{"compound": "monoclinic CsKO3Pb", "space_group": "P2_1/m", "method": "DFT-LDA", "remark": "doubtful: it includes the strain energy of another functional's geometry", "energy relative to the composition-weighted average of Cs2PbO3 and K2PbO3 in their Cmcm forms [meV/atom]": -22.29}